DFT results

With PBE, we obtain for the (110) face of ZnPtTi2 (space group P4mm, #99) (9.1 Å thick film) a vacuum work function of 4.3 eV.

With optB88-vdW, we obtain for the (001) face of MoW2 (space group I4/mmm, #139) (4.7 Å thick film) a vacuum work function of 4.5 eV.

Calculations on the (110) face of AgSe (space group F-43m, #216) (6.3 Å thick film) with PBE yield a vacuum work function of 5.7 eV.

With PW91, we obtain for the (100) face of Al3Cu4 (space group C2/m, #12) (4.2 Å thick film) a vacuum work function of 4.3 eV.

With r2SCAN, we obtain for the (010) surface of VCrAs2 (space group Pmc21) (18.5 Å film) a vacuum work function of 3.4 eV.

With PBE+D3(BJ), we obtain for a sheet of VZrSe2Te2 (space group Pm, #6) (N = 2 layers) (remark: doubtful) a vacuum work function of 4.8 eV.

With PBEsol, we obtain for the (001) face of rock salt zirconium nitride (space group Fm-3m, #225) (4.6 Å thick film) a vacuum work function of 2.6 eV. In experiments on ZrN (Fm-3m), the work function is 3.9 eV.

With r2SCAN, we obtain for the (110) face of TlMg2Ba (space group Fm-3m, #225) (5.4 Å thick film) a vacuum work function of 2.3 eV.

With PBEsol, we obtain for a (0001) film of Fe (about 10 Å thick) (remark: doubtful) a vacuum work function of 5.3 eV.

With WC, we obtain for the (11-20) face of NiTeSe (space group P3m1, #156) (5.6 Å thick film) (remark: doubtful: the result may owe much to the strain of another method's geometry) a vacuum work function of 4.8 eV.

Calculations on the (11-20) face of SnCuAuAg (space group P3m1, #156) (8.4 Å thick film) with PBEsol yield a vacuum work function of 4.5 eV.

Calculations on the (100) face of PdRb2Te2 (space group Immm, #71) (8.0 Å thick film) with LDA yield a vacuum work function of 3.1 eV.